Formula & Symmetry & Case & Theory & Remark & Computed E$_{g}$ [eV] & observed \\
\hline
NiS$_{2}$ & - & (100)-oriented slab, approx. thickness 9 Å, Te instead of the outermost S & HISS & - & 0.00 & - \\
Zr2Si & P-62m & (10-10) surface, 19.0 Å film & r2SCAN+SOC & - & 0.00 & bulk Zr2Si (tetragonal, I4/mcm): band gap 0 eV (metallic, no gap) \\
ZrTiGe & I4/mmm & - & DFT-r2SCAN & - & 0.00 & - \\
In$_{3}$Zr$_{2}$Sc & Cmmm & (100) facet, 4.4 Å slab & DFT-HSE06 & - & 0.00 & - \\
Zr2NbSe6 & C2/m & sheet, 1 layer & HSE03 & - & 0.00 & - \\
FeMoTa$_{2}$ & Fm-3m & - & DFT-HSE06 & - & 0.00 & - \\
CuI$_{2}$Br & P2$_{1}$/m & - & GW (G0W0 from r2SCAN) & - & 1.21 & - \\
VTi$_{2}$HfO$_{8}$ & - & (001)-oriented slab, film thickness ~10 Å, plane indexed on the ordered lattice & DFT-HSE06 & doubtful & 1.79 & - \\
Sn$_{4}$NiIr & P4/mmm & - & DFT-HSE06 & - & 0.00 & - \\
MnBaF$_{4}$ & Cmc2$_{1}$ & (010) facet, 22.6 Å slab & DFT-HSE06 & not the ground state; doubtful: two programs disagree under PBEsol & 4.31 & - \\
In2GaPSb2 & P3m1 & (11-20) surface, 6.5 Å film & HSEsol & - & 0.78 & - \\
Sn$_{6}$Al$_{2}$Zn$_{8}$SrBa$_{3}$ & Fmm2 & - & DFT-HSE06 & - & 0.00 & - \\
B11 AgTi & - & (101) facet, 5.4 Å slab & DFT-HSE06 & - & 0.00 & - \\
wurtz-stannite SnCdAg$_{2}$S$_{4}$ & - & - & GW (G0W0 from HSE06) & - & 1.57 & - \\
Au$_{8}$Ti & I4/mmm & - & DFT-HSE06 & - & 0.00 & - \\
PdTiZr & P4/nmm & (001) facet, 10.5 Å slab & DFT-r2SCAN & - & 0.00 & - \\